ordered ZnSe0.25Te0.75 (P-4m2, #115)
functional: DFT (PBEsol)
hole effective mass (harmonic mean over directions): 0.191 m₀

Tl3AsS3 (R3m), +4.5% shear strain between [0001] and [11-20]
functional: DFT (PBEsol)
hole effective mass (harmonic mean over directions): 0.367 m₀
elastic strain energy: 1.149 meV per atom
σ_shear: 0.319 GPa

indium monofluoride (InF) (Fm-3m, #225)
functional: DFT (LDA)
hole effective mass (harmonic mean over directions): 0.198 m₀

Nb2SnPb3O9 (P-3m1, #164)
functional: DFT (PBEsol)
hole effective mass (harmonic mean over directions): 1.454 m₀

Ge2TiSnO6 (R3m)
functional: DFT (PBE)
hole effective mass (harmonic mean over directions): 2.222 m₀

TeI2 (P42/mnm)
functional: r2SCAN+D3(BJ)
hole effective mass (harmonic mean over directions): 0.851 m₀

aluminum nitride (AlN) (P6_3/mmc, #194), +1.5% [11-20] uniaxial strain, lateral dimensions fixed
functional: PBEsol+D3
hole effective mass (harmonic mean over directions): 0.674 m₀
elastic strain energy: 3.508 meV per atom
axial stress under uniaxial loading (tensile positive): 8.615 GPa

ordered W0.5Mo0.5O3 (P4/mmm, #123)
functional: DFT (r2SCAN)
remark: doubtful
hole effective mass (harmonic mean over directions): 1.868 m₀

ordered MoS0.75Te1.25 (Cm, #8), -3.6% [010] uniaxial strain
functional: DFT (LDA)
hole effective mass (harmonic mean over directions): 1.000 m₀

Sn3Ge5S3Se5, two-dimensional structure
functional: optB88-vdW
hole effective mass (harmonic mean over directions): 0.391 m₀

GeTi2O6 (C2)
functional: DFT (PBEsol)
remark: doubtful
hole effective mass (harmonic mean over directions): 2.774 m₀

cubic perovskite lead metastannate (Pm-3m, #221)
functional: DFT (PBEsol)
remark: doubtful
hole effective mass (harmonic mean over directions): 1.411 m₀